Computed values

SrAlGeF (P3m1), temperature: 300; Boltzmann equation in r2SCAN; mean lattice thermal conductivity in r2SCAN at 300 K 4.6 W/(m K); lattice thermal conductivity in its worst direction at 300 K by the Boltzmann equation in r2SCAN 4.12 W/(m K); ratio of the best direction's lattice thermal conductivity to the worst's at 300 K by the Boltzmann equation in r2SCAN 1.17; mean width of the phonons, as a share of their frequency, at 300 K by the Boltzmann equation in r2SCAN 2.49 %; share of the lattice thermal conductivity that is tunnelling between modes at 300 K by the Boltzmann equation in r2SCAN 2.09 %